Simulation summary

compound	space group	case	method	result
K$_2$BaBr$_6$	P$\bar{1}$	-	r²SCAN+rVV10 shifted to the HSE06 gap	ν$_d$ 5.9
Pt$_3$Bi$_4$Te$_2$	P31m	-	r²SCAN+rVV10	V$_{zz}$ at the Pt nucleus 10.1 ×10²¹ V/m²; asymmetry parameter of the electric field gradient at Pt 0.30
V6Mo5Fe	Immm	-	r2SCAN	mean Fe spin moment together with the spin it induces in its surroundings 1.48 μ_B
single-layer WS$_2$ supported on Bi(01$\bar{1}$2)	-	-	r²SCAN+rVV10	interlayer spacing at the contact 3.372 Å
La$_5$IrGa$_2$	Pbam	193Ir Mössbauer spectroscopy	r2SCAN	quadrupolar splitting for Ir 5.44 mm/s; V$_{zz}$ at the Ir nucleus 34.1 ×10²¹ V/m²; asymmetry parameter of the electric field gradient at Ir 0.46
GaP(110) with a trigonal GeO$_2$(10$\bar{1}$0) overlayer	-	-	r²SCAN+rVV10 with HSE06 band edges	VBM of GeO$_2$ relative to GaP -3.10 eV; CBM of GeO$_2$ relative to GaP 0.13 eV
CoPd$_3$	P6$_3$/mmc	-	r2SCAN	V$_{zz}$ at the Co nucleus 0.56 ×10²¹ V/m²; asymmetry parameter of the electric field gradient at Co 0.59; magnitude of the Co quadrupole coupling constant 5.69 MHz; highest-frequency Co NQR line 1.18 MHz; V$_{zz}$ at the Pd nucleus 1.16 ×10²¹ V/m²; asymmetry parameter of the electric field gradient at Pd 0.77
SrIrPdGe$_2$	I$\bar{4}$m2	-	r2SCAN	V$_{zz}$ at the Ir nucleus -10.5 ×10²¹ V/m²; asymmetry parameter of the electric field gradient at Ir 0.00